Computed values

With r²SCAN, we obtain for Ho3Rh2Si3 (space group Cmcm) a shear modulus of elasticity of 70 GPa and an elastic modulus (E) of 177 GPa.
Calculations on NiPdP4 (space group P-1) with r²SCAN+D4 yield a shear modulus of elasticity of 71 GPa and an elastic modulus (E) of 179 GPa.
Calculations on D022 VAl3 with r²SCAN+rVV10 yield a shear modulus of elasticity of 112 GPa and an elastic modulus (E) of 263 GPa.
Calculations on RhIr4 (space group I4/m) with GGA-PBEsol yield a shear modulus of elasticity of 230 GPa and an elastic modulus (E) of 572 GPa.
Calculations on RbKHfO2(O2) (space group Pca21) with r²SCAN yield a shear modulus of elasticity of 17 GPa and an elastic modulus (E) of 44 GPa.
Calculations on LiSc8(NH)(NH2)3F20 (space group P1) with r²SCAN yield a shear modulus of elasticity of 32 GPa and an elastic modulus (E) of 73 GPa.
With r²SCAN, we obtain for NiCu3 (space group Pm-3m) a shear modulus of elasticity of 58 GPa and an elastic modulus (E) of 158 GPa.
Calculations on ScTe4 (space group P4/mcc) with r²SCAN+rVV10 yield a shear modulus of elasticity of 21 GPa and an elastic modulus (E) of 51 GPa.
Calculations on Cs2SnF4 (space group I4/mmm) with r²SCAN yield a shear modulus of elasticity of 12 GPa and an elastic modulus (E) of 31 GPa.
Calculations on Tl4ZrO4 (space group P-1) with r²SCAN yield a shear modulus of elasticity of 8 GPa and an elastic modulus (E) of 23 GPa.
Calculations on TiTaMo4 (space group P4/mmm) with r²SCAN yield a shear modulus of elasticity of 103 GPa and an elastic modulus (E) of 269 GPa.
With r²SCAN, we obtain for Ba2InSbO6 (space group Fm-3m) a shear modulus of elasticity of 90 GPa and an elastic modulus (E) of 225 GPa.
With r²SCAN+rVV10, we obtain for Li7BiTe2 (space group I4/mmm) a shear modulus of elasticity of 22 GPa and an elastic modulus (E) of 53 GPa.
Calculations on CoSc2O4 (space group Fd-3m) with r²SCAN+U+rVV10 yield a shear modulus of elasticity of 74 GPa and an elastic modulus (E) of 195 GPa.
Calculations on In4Al4SbAs7 (space group P2221) with r²SCAN+rVV10 yield a shear modulus of elasticity of 35 GPa and an elastic modulus (E) of 88 GPa.
Calculations on Cs2Sb2As4Te (space group P-1) with r²SCAN+rVV10 yield a shear modulus of elasticity of 5 GPa and an elastic modulus (E) of 14 GPa.